GGA-PBEsol gives Cu₅CoTi₆ (Cmm2) an elastic Debye temperature θD of 437.5 K.